Simulation summary

formula  functional  valence-band offset (film minus the substrate) [eV]  conduction-band offset (film minus the substrate) [eV]
Cc Cu2SiSe3 (010)/I-42d AgGaS2 (110)  r²SCAN+rVV10 with HSE06 band edges  1.29  0.432